Simulation summary

## ordered AlP0.2Sb0.8 (#82), P = 4.5 GPa
r2SCANh results
calculated VBM–CBM gap: 1.81 eV

## CoB (#141), -0.5% (001) biaxial strain
hybrid DFT (HSE06) results
calculated VBM–CBM gap: 0.00 eV
experiment: unstrained CoB (Pnma): band gap 0 eV (a metal, no gap)

## CrRuBr6 (#12)
hybrid DFT (HSE06) results
calculated VBM–CBM gap: 0.00 eV

## Y3Sc3C2 (#5)
hybrid DFT (HSE06) results
calculated VBM–CBM gap: 0.00 eV